{"formula": "amorphous SiO2 with 4.1 OH per nm²", "case": "reaction Ru(tmm)(CO)3 → Ru(tmm)(CO)2* + CO (Ru(tmm)(CO)3 = tricarbonyl(trimethylenemethane)ruthenium) at a full inhibitor layer of benzotriazole (bound by benzotriazole + OH* → C6H4N3* + H2O; 2.1 per nm²), less one molecule per cell,, 1.45 nm² cell, gas at 10 Pa", "xc": "transition-state theory on r²SCAN+rVV10", "remark": "not checked against measurements; a lower path may exist; from a constrained structure, not a true saddle; one patch of a glass that a learned potential made; the reference layer relaxed to a lower form; the slab has a lower form; with estimated vibrations", "log10 of the site-normalized net reaction rate in s⁻¹ at 150 °C, with competing channels neglected": -19.4, "log10 of the site-normalized net reaction rate in s⁻¹ at 250 °C, with competing channels neglected": -16.0, "log10 of the site-normalized net reaction rate in s⁻¹ at 350 °C, with competing channels neglected": -13.7}